Simulation summary

With PBE, we obtain for rhombohedral AgSbS₂ in R3̄m, no. 166 a density of 5.665 g/cm³, a mean distance to the nearest neighbour of 2.780 Å, a lattice constant a of 3.965 Å, a lattice constant c of 18.97 Å and a mean distance from the Sb site to its 6 nearest neighbours of 2.787 Å. Experimentally, AgSbS2 (miargyrite, C2/c) has a density of 5.2 g/cm³. With PET-OMAD-S (machine-learned potential), we obtain for cubic ScNaCs₂I₆ in Fm3̄m, no. 225 a volume of 42 Å³/atom. Calculations on hexagonal Ge2Sb2Te5 in P-3m1 (+2% uniaxial strain along [11-20]) with HSE06@PBE yield a calculated band gap of 0.4 eV. In experiments on unstrained Ge2Sb2Te5 (hexagonal, P-3m1), the optical gap is 0.5 eV. With PBEsol, we obtain for trigonal ordered In₀.₂₅Ga₀.₇₅Sb in P3m1, no. 156 a formation energy of -0.1 eV/atom.